DFT results

DD-PBE0 on HSE06 geometries gives Lu on Hf's site in HfO2 (space group Pca21) (charge 0, spin 1/2, about C1 symmetry, nucleus: Lu with 7 O at 2.13 to 2.43 Å, part of the defect, 4.66 Å from the atom with the most spin) (remark: a lower, rearranged state exists; the defect's images may have set the spin's place; the electron may be partly the host's own; the isotropic part lacks core polarization) an isotropic hyperfine constant a$_{iso}$ of lutetium-175 of -2.51 MHz and an anisotropic ¹⁷⁵Lu hyperfine constant b (A∥ = a + 2b) of 9.24 MHz.